Simulation summary

When rhombohedral Hg$_2$SeTe [No. 166] (at 1.5 GPa) is calculated with PET-OMat-S (machine-learned potential), the mean atomic volume is 26.0 Å³/atom. When GaN is calculated with DFT-PBE, the energy relative to zinc blende is -5.12 meV atom⁻¹. We ran mBJ on perovskite KNiF$_3$ (-2.4% uniaxial strain along [110]) (remark: doubtful) and found that its orientationally averaged effective hole mass (harmonic average) is 8.422 mₑ. We ran PET-MAD-S 1.6 (machine-learned potential) on monoclinic Mg$_3$ZnCd$_2$S$_3$Se$_3$ [No. 8] and found that its mean atomic volume is 24.6 Å³/atom. When cubic Ge$_5$SiN$_8$ [No. 216] is calculated with DFT-PBE, the ν$_{VRH}$ is 0.199, the estimated Vickers hardness (empirical correlation) is 25.95 GPa, the longitudinal wave speed c$_L$ in a polycrystal is 8.723 km/s, the polycrystalline transverse sound velocity is 5.349 km/s and the θ$_D$ from the mean sound velocity is 817.6 K. We ran CHGNet 0.3.0 (machine-learned potential) on La [Im-3m] and found that its total energy relative to the hexagonal close-packed (A3) phase is -15.36 meV atom⁻¹. We ran PBE+D3(BJ) on MgIn3 [P4/mmm] (started as P4/mmm) and found that its average DOS within approximately ±0.2 eV of the Fermi level is 0.441 states/eV per atom. We ran MACE-MPA-0 (machine-learned potential) on Hf3V2N5 [R-3m] (+1% uniaxial strain along [0001]) and found that its mean atomic volume is 10.6 Å³/atom. We ran DFT (LDA) on monoclinic Cu$_4$In$_3$ScO$_8$ [No. 12] and found that its formation energy per atom is -1.61 eV per atom. When orthorhombic Al$_4$PSb$_2$As [No. 25] (at 8 GPa) is calculated with DFT-PBEsol (remark: without LO-TO splitting), the maximum zone-center phonon frequency (no LO-TO splitting) is 446 cm-1. We ran GFN1-xTB (tight binding) on trigonal Ge$_7$Si [No. 156] (-1.5% uniaxial strain along [11-20]) and found that its mean atomic volume is 23.9 Å³/atom. We ran MACE-MPA-0 (machine-learned potential) on Sc2PbS4 [Pnma] (+1% uniaxial strain along [001]) and found that its E(ε) − E(0) is 0.575 meV atom⁻¹ and its uniaxial normal stress (compression negative) is 0.818 GPa.